gaseous ZrCl3(OEt), name: trichloro(ethoxo)zirconium / binary-encounter-Bethe (BEB) theory on Hartree-Fock orbitals with an ωB97M-V threshold (remark: not checked against measurements; Hartree-Fock's electronic state may differ from DFT's) / total cross section for ionization by electron impact at 12 eV: 0.265 Å² / total cross section for ionization by electron impact at 15 eV: 2.02 Å² / total cross section for ionization by electron impact at 20 eV: 6.55 Å² / total cross section for ionization by electron impact at 30 eV: 12.8 Å² / total cross section for ionization by electron impact at 50 eV: 18.0 Å² / total cross section for ionization by electron impact at 70 eV: 19.3 Å²
gaseous GaO(OH), name: hydroxooxogallium / binary-encounter-Bethe (BEB) theory on Hartree-Fock orbitals with an ωB97M-V threshold (remark: not checked against measurements) / total cross section for ionization by electron impact at 12 eV: 0.339 Å² / total cross section for ionization by electron impact at 15 eV: 0.980 Å² / total cross section for ionization by electron impact at 20 eV: 2.20 Å² / total cross section for ionization by electron impact at 30 eV: 3.98 Å² / total cross section for ionization by electron impact at 50 eV: 5.68 Å² / total cross section for ionization by electron impact at 70 eV: 6.26 Å²